First-principles data

* Mo diffusion along the coincidence interface of Ru(0001) with Ta-terminated WC-type TaN(0001), 16:13 coincidence cell, rotation angle 13.9°, TaN strained by 2.2% and 2.2%: DFT (PBEsol) (remark: the same calculation in r2SCAN missed its lab check; an idealized interface; metastable, as the host can rebuild around the defect) segregation energy relative to the most stable site in bulk Ru (negative = favourable) -0.12 eV
* B diffusion along the (11-23)[1-100] symmetric tilt grain boundary in hcp Ru: RPBE (remark: the same calculation in r2SCAN missed its lab check) segregation energy relative to the most stable site in bulk Ru (negative = favourable) -1.93 eV